Computed values

DFT (PBEsol) gives HfO2 (polar orthorhombic Pca2₁) doped with Gd on 6.25% of the cation sublattice and charge-balanced by vacancies on 1.56% of O sites ((111) film with εxx = εyy = +2% in the film plane, one Hf30Gd2O63 SQS supercell, homogeneous reversal, former spacer layers carrying the polarization afterwards and former polar layers acting as spacers) (remark: not checked against measurements) a ΔE between final and initial polarization states, E_final − E_initial, with dopants kept on their original sites of 10.9 meV per formula unit and a half of the polarisation reversal 2P_s along the c-axis of 42.4 μC cm⁻². LAK on r2SCAN geometries predicts that a Zn atom (bonded to 4 O at 1.87 to 2.09 Å) in amorphous Ga-Zn oxide (Ga:Zn = 1:5) (defect-free, quenched sample 7) (remark: such values missed their lab check; a learned potential made the glass) has a ⁶⁷Zn quadrupole coupling constant (C_Q) of -26.2 MHz.